1. BiPd9Ca2 (P4/mmm), Zn-on-Pd substitution (ZnPd) (site 1 of 4), on 1 of 18 sublattice sites: DFT (r2SCAN) cell parameter a 4.152 Å, lattice parameter c 11.95 Å, doped-site bond distance d_avg, averaged over the 12 nearest neighbours 2.831 Å, per-atom volume change ΔV/V_0 0.225 %
2. PtTi3Si4 (Pm): DFT (r2SCAN) cell parameter a 4.918 Å, b-axis length 3.712 Å, lattice parameter c 6.458 Å
3. Ga4TeSe3 (Pmn21), Ge substituting for Ga (site 3 of 4), 1 in 16: r²SCAN+D3(BJ) cell parameter a 3.863 Å, lattice parameter c 6.649 Å, doped-site bond distance d_avg, averaged over the 4 nearest neighbours 2.548 Å, per-atom volume change ΔV/V_0 0.552 %
4. rhombohedral SbI3 (R-3): r²SCAN+D3(BJ) cell parameter a 7.446 Å, lattice parameter c 20.82 Å; vs expt.: a = 7.485, c = 20.93 Å (trigonal (red), AsI3 type, 298 K, X-ray powder diffraction)
5. strontium tungsten oxide (SrWO4) (C2/c), Rh-on-W substitution (RhW), on 1 of 4 sublattice sites: DFT (r2SCAN) cell parameter a 7.662 Å, b-axis length 12.00 Å, lattice parameter c 5.418 Å, doped-site bond distance d_avg, averaged over the 4 nearest neighbours 1.788 Å, per-atom volume change ΔV/V_0 0.060 %
6. AlBNP (P3m1): DFT (r2SCAN) cell parameter a 3.157 Å, lattice parameter c 5.305 Å, ρ 3.001 g cm⁻³, mean NN distance 1.772 Å, average nearest-neighbor distance around P (CN = 3) 1.973 Å
7. InSc4YN6 (P3m1), Zr-on-Sc substitution (ZrSc) (site 3 of 4), on 1 of 12 sublattice sites: DFT (r2SCAN) cell parameter a 3.258 Å, lattice parameter c 15.85 Å, doped-site bond distance d_avg, averaged over the 6 nearest neighbours 2.260 Å, per-atom volume change ΔV/V_0 0.186 %
8. TiZr2GeO8 (P2), Bi-on-Ge substitution (BiGe), on 1 of 4 sublattice sites: hybrid DFT (HSE06) cell parameter a 5.481 Å, b-axis length 5.484 Å, lattice parameter c 5.825 Å, doped-site bond distance d_avg, averaged over the 6 nearest neighbours 2.172 Å, per-atom volume change ΔV/V_0 3.209 %